1. K2CuIrH6 (space group P-3m1), neutral Ir vacancy defect, calculated in a cell of 60 atoms: LDA (remark: doubtful: the moment doesn't fit the electron count, so bands are partly filled on this k-mesh) cell spin magnetic moment 0.892 μ_B, maximum spin magnetic moment on a single atom 0.121 μ_B
2. Ca2Zn7Al (space group P-4m2), neutral Zn vacancy defect (site 3 of 5), calculated in a cell of 30 atoms: HSE DOS near EF (about ±0.4 eV) 0.420 states/eV per atom
3. K2NaNbSe4 (space group I-42m): PBEsol+DMFT largest paramagnetic-state d-shell local moment at long times 0.050 μ_B, instantaneous d-shell moment (maximum over sites) 1.659 μ_B
4. MgHgSi2P4 (space group I-4), Ag-for-Hg substitution, 1/5 substitution: r²SCAN substitutional energy 0.67 eV
5. TiS5 (space group Cmcm), nanosheet, 1 ML: r²SCAN (remark: doubtful) vacuum work function 5.23 eV
6. ZrGe4SiN8 (space group R3m), neutral N vacancy defect (next to 3 Ge and 1 Si), calculated in a cell of 28 atoms: r²SCAN mean outward relaxation of the nearest neighbours around the defect 0.151 angstrom, greatest distance moved by any host atom 0.602 angstrom
7. Ag2Cu4AsPS8 (space group Pm): HSEsol calculated energy gap 1.81 eV
8. RhAlCl6, Pt-for-Rh substitution in a sheet, 1/4 substitution: r²SCAN cell spin magnetic moment 1 μ_B, maximum spin magnetic moment on a single atom 0.539 μ_B
9. Ti2Nb2CN3 (space group C2/m), (0 1 0)-oriented surface, slab thickness = 4.6 Å: HSEsol (remark: doubtful: it includes the strain energy of another functional's geometry) surface energy γ 3.26 J/m^2
10. RbRuF6, (11-20)-oriented film, roughly 8 Å in thickness, outermost F sites occupied by Cl: HSE calculated energy gap 2.52 eV
11. TiW5PtAl (space group Pmm2): GGA-PBEsol heat of formation -0.14 eV per atom
12. BaLaF5 (space group C2/c), neutral F vacancy defect (3-fold site), vs. pure elements, 28 atoms/cell: r²SCAN ΔEf 6.67 eV